Simulation summary

formula, system, method, remark, log10(k∞/k_coll) at 100 °C on the singlet surface, log10(k∞/k_coll) at 200 °C on the singlet surface, log10(k∞/k_coll) at 300 °C on the singlet surface, log10(k∞/k_coll) at 400 °C on the singlet surface
gas-phase reaction CoCp(CO) + SiH3NHSiH3 → CoH(N(SiH3)2)Cp(CO), second reactant: a molecular model of an imide bridge; surface modeled: silicon nitride, transition-state theory with Eckart tunneling on ωB97M-V//ωB97X-D3(BJ), "not checked against measurements; needs a change of spin, so may be far slower", -18.9, -16.5, -14.9, -13.8